Si3Ge (P-4m2) with V on 6.25% of the Ge sites (7.5×10²⁰ cm⁻³), ordered alloy, periodic array of neutral dopants, at the undoped r2SCAN lattice, no spin-orbit coupling
functional: TASK on r²SCAN geometries
remark: not checked against measurements
doping-induced conduction band edge shift (aligned at the host cores): 0.071 eV
retained spectral weight at the conduction band minimum (CBM): 53 %
vanadium character of the conduction band edge: 25 %
minority-spin CBM minus majority-spin CBM: -0.281 eV

one B atom on defective freestanding ML 1H-WS2 (single S vacancy in the top plane)
functional: r²SCAN+rVV10
remark: r2SCAN+rVV10 missed the one such barrier measured; bonds of the sheet break open; only between two bound sites, not for getting free
top-to-bottom penetration barrier from the landing site: 2.98 eV
permeation barrier from below, referenced to the landing site: 1.01 eV

defect complex of an oxygen vacancy and an added hydrogen atom near the a-HfO2/a-InGaZnO4 heterointerface, a-InGaZnO4 side of interface 1, d = 6.3 Å
functional: HISS
remark: one site in one model; includes a wider rearrangement of the stack; the passivant doesn't stay bonded at the defect; its depth differs with its charge; not checked against measurements
energy released on binding a free H atom, with the Fermi level at the conduction-band minimum of amorphous InGaZnO4: 2.68 eV

OsAl (No. 221), bromine trapped by the aluminum vacancy, Br adjacent to 8 Os and 6 Al, including the cost of creating the vacancy, HBr as Br source with H2 as by-product, elemental reservoir for the removed Al
functional: PBEsol on rescaled r²SCAN geometries
remark: not checked against measurements
heat of solution without zero-point correction: 5.16 eV
dissolution energy with r2SCAN zero-point correction: 5.15 eV

rhombohedral LaAlO3 (No. 167), Pd_La
functional: DFT-HSE06
remark: less sure for a partly filled d or f shell; r2SCAN misplaces the host's 4f levels; the host's gap may be too narrow
(3-/2-) triple acceptor level above the valence band: 4.03 eV
(3-/2-) triple acceptor level below the conduction band: 1.45 eV

Cu(P(CH3)3)(acac) adsorbed on Al-terminated θ-CuAl2(001) precovered with 16.4 H per nm², 1.83 nm² cell, acac: acetylacetonate
functional: RPBE//rev-vdW-DF2
remark: the same calculation in rev-vdW-DF2 missed its lab check on clean surfaces; the surface itself rearranges; a bond is so stretched that an adsorbate may be little more than its pieces; the layer rearranges into a higher form than its reference, and a lower one may exist; an adsorbed state may be short-lived; it may split as it lands; may include a further rebuilding of the surface; the clean surface was searched harder than the layer
change in adsorption energy relative to the clean surface (positive = weaker binding): 2.49 eV

a-MgSiO3, reaction Mg-O + NH3 → Mg-NH2 + H-O of one molecule with one Mg-O bond, for one 1.97 Å bond chosen for a low-energy transition state, attacked Mg bonded to 4 O, leaving O bonded to 1 Si and 2 Mg at 91° and 141° to that bond
functional: r²SCAN+rVV10
remark: barely checked against measurements; a learned potential made the glass; other bonds change too; probably about 0.2 eV too low, to judge by coupled cluster on molecules; the search is unsure in glasses with a metal; the attacked bond doesn't fully break
relative TS energy ΔETS (w.r.t. the gas-phase reactant and guest-free glass): 0.52 eV
activation energy Ea from the lowest-energy pre-reaction state at the bond: 1.50 eV

the reaction BHOC(CH3)(CHC(CH3)(O))* → BOC(CH3)(CHC(CH3)(O))* + H* on Rh(100)
functional: rev-vdW-DF2
stretched B-H bond length in the TS geometry (bond breaking): 1.67 Å
ν_imag of the transition state (magnitude, slab frozen): 259 cm-1
q_ads(TS), net Bader charge: -0.40 e
zero-point energy correction to the forward activation energy: -0.03 eV